the reaction CCCHCCHCC* → CCHCCHCC* + C* on Ru(10-15) | harmonic transition-state theory on rev-vdW-DF2 (remark: this method missed its lab check on barriers; the barrier may be too low, as DFT didn't follow the whole path) | log10(kf/s⁻¹) at 200 °C: -0.2 | log10(kf/s⁻¹) at 300 °C: 2.0 | log10(kf/s⁻¹) at 400 °C: 3.6 | log10 of the site-normalized backward rate constant in s⁻¹ at unit coverages, 300 °C: 0.1
dissociation of adsorbed HCOOH into adsorbed HCOO and H on O-precovered Mo(110) (10.7 O atoms per nm²), 1.12 nm² of surface per periodic cell | harmonic transition-state theory on r2SCAN+rVV10//rev-vdW-DF2 (remark: the same calculation in rev-vdW-DF2 missed its lab check on clean surfaces' barriers; the layer rearranges into a lower form than its reference; the layer has a lower arrangement that the search missed; counts from the reactant's rearranged layer; the top may be too high, as its layer is in a higher form than the reactant's) | log10(kf/s⁻¹) at 200 °C: 2.9 | log10(kf/s⁻¹) at 300 °C: 4.7 | log10(kf/s⁻¹) at 400 °C: 6.0 | log10 of the site-normalized backward rate constant in s⁻¹ at unit coverages, 300 °C: -6.3
the reaction RhCl(PF3)2* → Rh(PF3)2* + Cl* on Rh(111) | harmonic transition-state theory on optB88-vdW//rev-vdW-DF2 (remark: the same calculation in rev-vdW-DF2 missed its lab check on barriers; it probably has a faster way to split) | log10(kf/s⁻¹) at 200 °C: 12.3 | log10(kf/s⁻¹) at 300 °C: 12.5 | log10(kf/s⁻¹) at 400 °C: 12.5 | log10 of the site-normalized backward rate constant in s⁻¹ at unit coverages, 300 °C: 11.8 | log10 of the reactive sticking probability at 300 °C: 0.0